First-principles data

β-Si3N4 (P63/m), B on Si's site, charge -1 by DFT (r2SCAN) (remark: such values missed their lab check) → initial-state N 1s binding-energy shift from the perfect crystal (mean over 4 atoms 1.6 Å from the defect's centre) -0.91 eV, initial-state N 1s binding-energy shift from the perfect crystal (one atom 3.2 Å from the defect's centre) -0.66 eV, initial-state N 1s binding-energy shift from the perfect crystal (one atom 3.3 Å from the defect's centre) -0.62 eV, initial-state N 1s binding-energy shift from the perfect crystal (one atom 3.4 Å from the defect's centre) -0.59 eV